First-principles data

When a Si vacancy near the nitrided SiO2/4H-SiC interfaces on both polar faces (5.8 Å into the 4H-SiC from interface 1, the Si face, (0001), of 4H-SiC against nitrided SiO2, at a site bonded to 4 C) is calculated with HISS (remark: one site in one model; a metastable level in HSE06; the defect moves or rebonds away from this site; includes a wider rearrangement of the stack; the same calculation in HSE06 missed its lab check), the Et − Ev (+1/-1), 4H-SiC is 2.26 eV.